When the C_i defect in nickel monoaluminide [No. 221] (most stable position, C coordination: 2 Ni + 4 Al) is calculated with r²SCAN (remark: rough, from a coarse k-mesh), the Ω_rel is 10.3 Å^3.
We ran HSE on the Vac_O–Vac_O pair in beta-gallium sesquioxide (ground-state configuration in each charge state) (remark: not checked against measurements) and found that its relaxation volume of the defect with charge +2, electron chemical potential at the VBM is 0.0 Å^3, its relaxation volume in charge state +2 with the Fermi level at the conduction band minimum is 14.9 Å^3, its linear strain dependence of the formation energy under in-plane biaxial tension on (001), defect charge +2, Fermi level pinned at the valence band edge is 76 meV/% and its formation energy change per unit tensile strain under [100] uniaxial stress, q = +2, E_F at the valence band maximum is -18 meV/%.
We ran r²SCAN on the P_i defect in molybdenum [No. 229] (lowest-energy site, P coordinated by 6 Mo) (remark: rough, from a coarse k-mesh) and found that its Ω_rel is 19.0 Å^3.
We ran r²SCAN on off-center C on Si's site in Ni3Si [Pm-3m] and found that its point-defect relaxation volume from a 216-site supercell calculation is 1.0 Å^3, its minimum interatomic distance between the defect atom and Ni is 1.84 Å, its off-center displacement of the C defect atom is 1.09 Å and its Bader net charge of the carbon atom forming the defect is -0.71 e.
When the Si_Ga defect in indium gallium zinc oxide [No. 10] (chemically ordered cations, lowest-energy relaxed structure in each charge state) is calculated with DD-r2SCAN (remark: not checked against measurements), the relaxation volume of the defect with charge +1, electron chemical potential at the VBM is -1.0 Å^3, the relaxation volume in charge state +1 with the Fermi level at the conduction band minimum is 2.7 Å^3, the linear strain dependence of the formation energy under in-plane biaxial tension on (001), defect charge +1, Fermi level pinned at the valence band edge is 178 meV/% and the formation energy change per unit tensile strain under [100] uniaxial stress, q = +1, E_F at the valence band maximum is 32 meV/%.
When the W_Si defect in nickel disilicide [No. 225] is calculated with r²SCAN (remark: the real crystal may never be dilute in its defects), the point-defect relaxation volume from a 192-site supercell calculation is 4.3 Å^3, the minimum interatomic distance between the defect atom and Ni is 2.47 Å and the Bader net charge of the tungsten atom forming the defect is 0.62 e.
We ran r²SCAN on Ar substituting for Ti in an off-center position in titanium disilicide [No. 70] (a < b < c axis setting) (remark: a host atom left its site as it relaxed) and found that its point-defect relaxation volume from a 192-site supercell calculation is 19.9 Å^3, its minimum interatomic distance between the defect atom and Ti is 2.59 Å, its off-center displacement of the Ar defect atom is 0.94 Å and its Bader net charge of the argon atom forming the defect is -0.20 e.
When the Vac_O defect in monoclinic zirconium(IV) oxide (ground-state configuration in each charge state) is calculated with r²SCAN (remark: not checked against measurements), the relaxation volume of the defect with charge +2, electron chemical potential at the VBM is -0.3 Å^3, the relaxation volume in charge state +2 with the Fermi level at the conduction band minimum is 0.0 Å^3, the linear strain dependence of the formation energy under in-plane biaxial tension on (001), defect charge +2, Fermi level pinned at the valence band edge is 44 meV/% and the formation energy change per unit tensile strain under [100] uniaxial stress, q = +2, E_F at the valence band maximum is 45 meV/%.
We ran r²SCAN on the Si_N–B_Si pair in beta-trisilicon tetranitride (ground-state configuration in each charge state) (remark: not checked against measurements) and found that its relaxation volume of the defect with charge +1, electron chemical potential at the VBM is 6.6 Å^3 and its relaxation volume in charge state +1 with the Fermi level at the conduction band minimum is 8.9 Å^3.
When the H_i–B_Ga pair in zincblende gallium monoarsenide (ground-state configuration in each charge state) is calculated with r²SCAN, the relaxation volume in charge state 0 is -6.5 Å^3, the dE_f/dε for biaxial strain in the (001) plane, tension positive, q = 0 is 34 meV/%, the rate of change of the formation energy with uniaxial-stress tensile strain along [110], q = 0, lowest value over orientations is -23 meV/% and the maximum ∂E_form/∂ε over orientations, uniaxial tension along [110] with lateral relaxation, charge state 0 is 56 meV/%.
When the Si_Al defect in wurtzite aluminium nitride (ground-state configuration in each charge state) is calculated with HSE (remark: not checked against measurements), the relaxation volume of the defect with charge -1, electron chemical potential at the VBM is 3.2 Å^3, the relaxation volume in charge state -1 with the Fermi level at the conduction band minimum is -3.8 Å^3, the linear strain dependence of the formation energy under in-plane biaxial tension on (001), defect charge -1, Fermi level pinned at the valence band edge is -108 meV/%, the lowest slope of formation energy vs. tensile strain among defect orientations, uniaxial stress along [100], charge -1, Fermi level at the valence band maximum is -52 meV/% and the max. dE_f/dε over orientations (uniaxial stress ∥ [100], tensile ε > 0, q = -1, E_F = E_VBM) is -11 meV/%.
We ran r²SCAN on interstitial Br in C [Fd-3m] (in the lowest form on its migration path) (remark: this method missed its lab check) and found that its relaxation volume of the defect with charge +1, electron chemical potential at the VBM is 23.5 Å^3 and its relaxation volume in charge state +1 with the Fermi level at the conduction band minimum is 24.3 Å^3.